In2ScAl2N5 (space group R3m, no. 160), constrained to the In2GaAl2N5 lattice by GGA-PBEsol => ⟨dNN⟩ 1.954 Å, average Sc-site bond length (4 nearest neighbors) 2.033 Å
BaSrHf2O6 (space group Fm-3m, no. 225) by r²SCAN (remark: doubtful: the cell's symmetry or starting geometry may have kept it from a lower structure) => ⟨dNN⟩ 2.246 Å, a-axis lattice constant 8.297 Å, average Sr-site bond length (4 nearest neighbors) 2.933 Å